DFT results

When tetragonal Bi₄Sr₃I₂ in #139 is calculated with r2SCAN+rVV10, the formation energy per atom is -1.13 eV per atom.
We ran r2SCAN meta-GGA on TlI3 in C2/m and found that its formation energy per atom is -0.37 eV per atom.